Calculated properties

We ran DFT (LDA) on the (21-31) twin boundary in hcp ruthenium containing manganese impurities (occupying Ru lattice sites, 1.07 solutes per nm²) and found that its manganese solute magnetic moment is 1.77 μB.
When interstitial Mo (Mo_i) in zincblende gallium arsenide (spin state with total moment 2 μB for defect charge +2 and 1 μB for defect charge +1) is calculated with DFT-r2SCAN (remark: this method missed its lab check), the E(2+/1+) - E_VBM is 0.19 eV and the E_CBM - E(2+/1+) is 0.77 eV.
We ran r2SCAN+rVV10 on nitrogen adatom on germanium (111) whose top-layer atoms each carry one hydrogen atom (coverage 0.80 per nm², reacted: NH (with H from the surface, on Ge)) (remark: not checked against measurements; other products may be lower) and found that its reactive adsorption energy E_ads vs. gas-phase adsorbate (more negative = stronger binding) is -3.39 eV.
We ran transition-state theory on HSE06-D3(BJ)//r2SCAN+rVV10 with a ωB97M-V cluster correction on the etch step (*N)3SiF + HCl(g) → (*N)2SiClF + *NH (HCl breaking the Si-N back bond) on Si3N4 (amorphous, surface NH2: 4.3 nm⁻², surface NH: 4.3 nm⁻²) (at the Si atom initially bonded to one F (1.61 Å) and three N (1.74, 1.74, 1.75 Å), 1.74 Å bond cleaved, 1.16 nm² surface cell) (remark: r2SCAN+rVV10 missed its lab check on barriers; a higher saddle may lie on the way; its edge-sharing tetrahedra may be unusually reactive; one patch of a glass that a learned potential made; one site of one small amorphous model; the saddle covers only a later part of the step; the surface is metastable, as it has a lower form) and found that its log₁₀[r(1 Torr, 250 °C)/s⁻¹] for reaction from the gas phase (r per free site) is -11.7 and its log₁₀[r(1 Torr, 600 °C)/s⁻¹] for reaction from the gas phase (r per free site) is -6.1.
When the tetragonal P42/nmc phase of Hf0.5Zr0.5O2 with Si on 6.25% of the cation sublattice and charge-uncompensated vacancies on 1.56% of the O sublattice (unstressed, disorder represented by a single Hf15Zr15Si2O63 quasirandom cell) is calculated with r2SCAN+rVV10 (remark: this method missed its lab check; the tetragonal cell is distorted, and is tetragonal only on average), the energy relative to the polar o-phase (Pca2_1) is -17.4 meV per formula unit.
When the dissociation of adsorbed MoO2Cl2 into adsorbed MoO2Cl and adsorbed Cl on the Si-terminated (110) surface of Mo3Si precovered with 7.4 Cl per nm² (surface cell area 1.35 nm²) is calculated with harmonic transition-state theory on rev-vdW-DF2 (remark: this method missed its lab check on clean surfaces' barriers; the barrier may be too high, as the path starts above the reactants' lowest state; the layer rearranges into a higher form than its reference, and a lower one may exist; the saddle is mainly another motion than the bond's breaking; may be too fast, as any rise to the separated fragments isn't counted), the common logarithm of the reaction probability per surface collision from the gas phase at 300 °C, layer blocking not included is -11.5.
When Ru(OH)2F3 + H2O → Ru(OH)3F2 + HF (gas-phase protonolysis) is calculated with ωB97X-D3(BJ), the distance between the Ru and F atoms of the reacting bond in the first reactant is 1.92 angstrom, the Mayer bond order of the reacting Ru-F bond in the first reactant is 0.73, the Hirshfeld charge of Ru in the first reactant is 0.90 e, the R_H–O (reacting bond in reactant 2) is 0.96 angstrom and the H–O Mayer bond order in the second reactant (reacting bond) is 1.00.
We ran DD-r2SCAN on a native P interstitial (P_i) in 3C-gallium phosphide (total magnetic moment 0 μB for q = +1 and 1 μB for q = 0, metastable configuration at q = 0) (remark: other motions may carry the capture; the carrier changes its orbital on the way; such barriers missed their lab check, and real ones can be far lower) and found that its Marcus barrier for electron capture in charge state +1 is 0.04 eV.
When a single In atom adsorbed at an A-type, square-microfaceted step of Hf(0001) is calculated with transition-state theory on r2SCAN+rVV10 with PBEsol's prefactor (remark: this method missed its lab check on barriers; the slab's magnetism may be an artefact), the interlayer mass-transport rate per path, hopping mechanism, downward, at 25 °C is 0.042 s⁻¹, the interlayer mass-transport rate per path, hopping mechanism, downward, at 100 °C is 23 s⁻¹, the interlayer mass-transport rate per path, hopping mechanism, downward, at 250 °C is 31000 s⁻¹ and the interlayer mass-transport rate per path, hopping mechanism, downward, at 400 °C is 1.7e+06 s⁻¹.
When near-surface diffusion of atomic Si into the Pt(111) slab (2.1 silicon atoms nm⁻², surface to subsurface (depth ≤ 2.15 Å), most stable site in each region) is calculated with RPBE on rescaled rev-vdW-DF2 geometries (remark: not checked against measurements; a lower route may have been missed; the saddle leads to a state with a displaced host atom), the overall electronic energy barrier (w/o ZPVE) is 0.62 eV.
We ran DFT-r2SCAN on oxygen interstitial near the heterointerface of an amorphous HfO2 film on amorphous In2O3 (1.1 Å into the amorphous In2O3 from interface 2, bonded to 2 In + 1 O at charge +2, bonded to 1 Hf + 3 In at charge -2) (remark: one site in one model; the glass itself may hold the carrier; includes a wider rearrangement of the stack; the defect moves or rebonds away from this site; not converged with the cell's size; its depth differs with its charge; the same calculation in HSE06 missed its lab check) and found that its E(+2/0) − E_V, with E_V of amorphous In2O3 is 0.81 eV.
When HfO2/GaN(0001) interface with a nearby nitrogen vacancy (6.2 Å inside GaN from its N-polar (000-1) interface with HfO2 (interface 2), bonded to 4 Ga) is calculated with TASK (remark: one site in one model; shallow levels aren't counted), the q(E_F = E_VBM), GaN is 3 e and the equilibrium charge state with E_F at the conduction band edge of GaN is -1 e.
When the dissociation of adsorbed SiH3N(CH3)2 into adsorbed SiH2N(CH3)2 and adsorbed H on the Si-terminated (011) surface of PtSi (b < a < c setting) precovered with 17.7 Pt per nm² (surface cell area 1.58 nm²) is calculated with r2SCAN+rVV10//rev-vdW-DF2 (remark: the same calculation in rev-vdW-DF2 missed its lab check on clean surfaces' barriers; the saddle has no imaginary mode on a rigid slab), the E_TS relative to the gas-phase reactant is -1.47 eV.
We ran r2SCAN with HSE06 band edges on Nb on Zn's site in zinc-blende ZnSe (F-43m) and found that its E_ZPL (electron capture, initial charge +2) is 1.94 eV, its reorganisation energy λ for electron capture by a centre of charge +2 is 0.30 eV, its ⟨ħω⟩ (e⁻ capture, initial q = +2) is 25 meV, its HR factor S, lower limit (e⁻ capture, charge state +2) is 12.4, its classical barrier for nonradiative electron capture in the +2 charge state is 2.18 eV and its 300 K emission peak width (FWHM) for capture of a CBM electron by the +2 charge state is 0.31 eV.
When calcium at the Σ7 (321)[-111] symmetric tilt grain boundary in body-centered cubic molybdenum (solute at the Mo site with the most free volume, 1 atom per 0.93 nm²) is calculated with DFT-r2SCAN (remark: this method missed its lab check), the energy of the segregated solute minus that of the solute on a substitutional site in bulk Mo is -1.78 eV.
We ran r2SCAN+rVV10 on rev-vdW-DF2 geometries on an ordered monolayer of the phosphonic acid C12H11O3P (R-PO(OH)2 → RPO3H* + ½ H2, R = biphenyl-4-yl) on bare Ir(111) surface (4.49 molecules per square nanometre, with 2 in the computational cell) (remark: not checked against measurements) and found that its φ (uncoated substrate) is 5.64 eV.
We ran RPBE ΔSCF on r2SCAN+rVV10 geometries on a surface Ta atom (bonded to 10 Ta, and to 2 O of the adsorbate; 0.1 Å above the adsorbate-free surface's top heavy atom) beside reacted H2O2 (split into 2 × OH (on Ta)) on clean Ta(110) surface (adsorbed at a surface density of 0.81 × 10¹⁴ per cm²) (remark: other products may be lower) and found that its E_B(Ta 4f7/2) (E_F = 0, calibrated to one experimental line) is 22.33 eV and its XPS chemical shift of Ta 4f7/2 from the substrate component is 0.76 eV.
When P21/c monoclinic Hf0.5Zr0.5O2 with 6.25% Al and 3.12% Ti cation-site substitution and 1.56% compensating O-site vacancies (unstressed, disorder represented by a single Zr15Hf14Al2TiO63 quasirandom cell) is calculated with r2SCAN+rVV10, the mean strain-clamped static permittivity, electronic plus ionic is 19.0, the smallest principal component of the clamped static dielectric tensor is 15.6, the intermediate principal static dielectric constant at constant strain is 19.4 and the maximum principal value of the clamped static dielectric tensor (constant strain) is 21.9.
We ran DFT-r2SCAN on a P dopant on a Si site paired with an Al dopant on a Si site (PSi–AlSi) in zircon (ZrSiO4) (in the q = 0 charge state) and found that its Bader effective charge of an individual O atom at a distance of 3.5 Å from the defect center is -1.42 e, its average Bader charge of 2 Zr atoms 4.1 Å from the defect center is 2.75 e, its Bader effective charge of an individual O atom at a distance of 4.1 Å from the defect center is -1.49 e and its Bader effective charge of an individual O atom at a distance of 4.2 Å from the defect center is -1.49 e.
When an O atom (bonded to 1 In, 1 Ga and 1 Zn; 3.38 Å from the defect) at interstitial H (charge -1; as a hydroxyl; nearest metals In at 2.5 Å, Zn at 2.7 Å, Zn at 2.7 Å, In at 3.6 Å and Ga at 3.6 Å) in InGaZnO4 in a low-density amorphous state at 4.75 g/cm³ is calculated with LAK on r2SCAN geometries (remark: such values missed their lab check; a learned potential made the glass; metals trap two of the electrons, and in HSE06 such forms are almost never as stable as charge +1), the ¹⁷O quadrupolar coupling constant C_Q is 5.41 MHz.
When a surface Hf atom (bonded to 6 O, and to O of the adsorbate; 2.0 Å below the adsorbate-free surface's top heavy atom) beside reacted acetylacetone (enol) (split into C5H7O2 (on Hf) and H (on O)) on bare amorphous HfO2 (coverage 0.84 per nm²) is calculated with HSE06 ΔSCF on r2SCAN+rVV10 geometries (remark: its lab check passed, but had no case like this; one small patch, and a learned potential made the glass; its calibration, in a metal, may not carry over; other products may be lower; less sure for a transition metal in a compound), the Hf 4f7/2 BE (vs. E_vac of the adsorbate-free surface, one-point calibration to experiment) is 21.93 eV.
We ran detailed balance with unit sticking on r2SCAN+rVV10//rev-vdW-DF2 on Al(dmap)I2 adsorbed on Al-terminated Ni2Al3(10-11) (dmap: 1-dimethylamino-2-propoxide) (remark: the same calculation in rev-vdW-DF2 missed its lab check on binding energies; some starts fell apart, so it may be short-lived) and found that its log₁₀ of the desorption rate coefficient in s⁻¹ at 200 °C is -3.3, its log₁₀ of the desorption rate coefficient in s⁻¹ at 300 °C is 0.4 and its log₁₀ of the desorption rate coefficient in s⁻¹ at 400 °C is 3.0.
When an O atom (bonded to 1 In and 3 Zn; 3.83 Å from the defect) at interstitial H (charge +1; as a hydroxyl; nearest metals Zn at 2.3 Å, Ga at 2.6 Å, Ga at 2.7 Å, In at 2.9 Å and Zn at 2.9 Å) in a-InGaZnO (In:Ga:Zn = 1:1:4) is calculated with DFT-r2SCAN (remark: such values missed their lab check; a learned potential made the glass; the sign means little, as η is near 1), the ¹⁷O quadrupolar coupling constant C_Q is -1.37 MHz and the electric field gradient asymmetry parameter is 0.97.
We ran r2SCAN+rVV10 on a gain peak (mostly the bend of CH bonded to two C and Hf) in the infrared difference spectrum (after less before, reacting groups only, field normal to the surface, 20 cm-1 line width) of the step O-H* + HfCp2Me2 → O-Hf(C5H5)2Me* + CH4 on (101)-oriented alpha-cristobalite SiO2 with 4.9 Q3 Si-OH surface sites per nm² (cell area 1.6 nm²) (remark: such values missed their lab check in r2SCAN+rVV10; the product may have lower forms) and found that its harmonic vibrational wavenumber ν̃ is 1468 1/cm.